- Cu2HgSnTe4 (space group I-42m): r²SCAN (remark: only rough, in a semimetal) intermediate principal plasma energy normalized to the largest 1
- calcium cadmium oxide CaCdO₂ (space group No. 166): HSE p-type Fermi surface complexity factor calculated with the HSE06 hybrid functional 3.6, HSE06 hole effective mass along the lightest direction 0.84 m_e, m_h* in the heaviest direction (HSE06) 1.61 m_e, min[E_VB1(k) − E_VB2(k)] for the top two valence bands near the VBM (HSE06) 0.00 eV, assured N_v*K* for holes (HSE06) 3.6, assured m*_DOS,h (HSE06) 2.37 m_e
- barium indium phosphide Ba₃In₂P₄ (space group No. 15), temperature: 600, carriers: electrons, doping: 19: r²SCAN's bands with HSE06's correction to the gap (with spin-orbit coupling) computed E_gap with SO coupling 1.82 eV
- ZnSnAsP (space group No. 9): r²SCAN+rVV10 volume 24 A^3/atom
- AlSiP (space group R3m): HSE computed minimum direct band gap 2.58 eV
- bismuth antimonide Bi₃Sb (space group No. 160): r²SCAN+rVV10 volume 34 A^3/atom
- HfFeAl intermetallic (space group No. 38): r²SCAN formation energy per atom -0.4 eV atom⁻¹
- chalcopyrite CuAlSe2 (space group I-42d), gap: HSE06, wavelength: 193, period: 100, width: 30, height: 200: r²SCAN with the gap of HSE06, with independent particles thin-film refractive index (n) at λ = 193 nm 2.91, film extinction coefficient at 193 nm 1.01
- In5Se8 (space group F-43m): r²SCAN+rVV10 (remark: the magnetic order is undecided) magnetic moment 0.0 μB per atom
- orthorhombic Ru₂Sn₃: r²SCAN density 9.72 g/cc, energy above the convex hull of competing phases -10 meV atom⁻¹, E_coh per atom 4.63 eV atom⁻¹
- Mg₂CoGa₃ intermetallic (space group No. 63): r²SCAN density 5.60 g/cc, energy above the convex hull of competing phases 27 meV atom⁻¹, E_coh per atom 2.95 eV atom⁻¹, DOS(E_F) 0.35 per eV per atom
- Sr₂Zn₂Al intermetallic (space group No. 71): r²SCAN, for the best-conducting or the mean polarisation lowest plasmon energy (best-conducting or mean polarization) 10.40 eV
- magnesium thiochromite (space group No. 227), start: r²SCAN: G0W0@r²SCAN QP gap E_g from r2SCAN-based G0W0 2.54 eV, smallest direct QP gap between same-spin bands from single-shot GW on r2SCAN 2.54 eV, splitting between majority- and minority-spin conduction band minima in r²SCAN-based G0W0 0.12 eV, exchange splitting of the valence band maximum from G₀W₀ on top of r²SCAN 0.55 eV
- Fe13Sn2 (space group P-1): r²SCAN magnetic moment 2.3 μB per atom
- Rb₂Cd₂Si₂O₇ (110) surface (space group No. 15): r²SCAN+rVV10 specific surface energy 0.7 J m-2
- beryllium carbide (space group No. 225): r²SCAN computed band-gap energy 1.5 eV